DFT results

Formula, Space group, Case, Theory, Remark, Isotropic ¹⁷⁷Hf hyperfine coupling a [MHz], Axial ¹⁷⁷Hf hyperfine coupling b (A∥ = a + 2b) [MHz]
monoclinic HfO2, P21/c, "Sc on Hf's site next to interstitial Cu, charge -1, spin 1/2, about C1 symmetry, nucleus: Hf with 7 O at 2.03 to 2.28 Å, 4.35 Å from the atom with the most spin", HSE06, "hardly checked against measurements for such a metal; this charge is never the stable one; the orbital term is left out, and may be large; the isotropic part lacks core polarization", 41.9, 1.18
HfZrO4 (HZO), Pc, "W-for-Hf substitution, polar orthorhombic phase, Hf and Zr in alternate (001) planes, charge 0, spin 1, about C1 symmetry, nucleus: Hf with 7 O at 2.05 to 2.25 Å, 3.53 Å from the atom with the most spin", r2SCAN on HSE06 geometries, hardly checked against measurements for such a metal; the isotropic part lacks core polarization, 5.20, 0.32